Simulation summary

HSE06 gives Hf replacing Ta in LiCu2TaSe4 [No. 111] (substitution level 1/4) a calculated widest gap in the density of states around EF of 2.339 eV and a calculated electronic gap between occupied and empty levels of 0.000 eV.
HSEsol gives the BaLaNi2As2(11-20) surface [No. 164] (4.1 Å thick film) a WF of 3.47 eV.